DFT results

At the the study of adsorption in HSE06+D4 (starting from r2SCAN+rVV10's structures) level, intermetallic Ba₃AgSn₃(001) (Imm2) (remark: on one of two sides that nearly tie) shows an adsorption energy of HCOO by HSE06+D4 of -2.85 eV and an adsorption energy of COOH less that of HCOO by HSE06+D4 of 1.269 eV.